Calculated properties

Task: estimate the PBEsol on HSE06 geometries result for B incorporated on the Mg sublattice next to B incorporated on the Mg sublattice (B_Mg–B_Mg) in MgO (space group Fm-3m, cubic) (charge -1, spin 1/2, about C2v symmetry, nucleus: Mg with 6 O at 2.05 to 2.20 Å, 2.7 Å from the atom with the most spin, mean of 4 alike).
Answer: ²⁵Mg nuclear quadrupole coupling constant 4.32 MHz and spin-up minus spin-down electron count in the atom's Voronoi cell 0.004 electrons